First-principles data

Task: estimate the DFT-r2SCAN result for ScIn3O6 (space group P-1).
Answer: calculated density 6.67 g/cm3, energy relative to the most stable decomposition products 54 meV per atom and cohesive energy (E_coh) 5.13 eV/atom

Task: estimate the r²SCAN+rVV10 result for AlScP (space group P4/nmm, No. 129).
Answer: net magnetization 0.0 Bohr magnetons per atom

Q: What does DFT-r2SCAN give for WZrO4 (space group Pmn21, No. 31)?
A: The formation energy per atom is -2.8 eV/atom.

Task: estimate the r²SCAN+rVV10 result for In3AsS6 (space group C2/c).
Answer: mean atomic volume 24 A^3/atom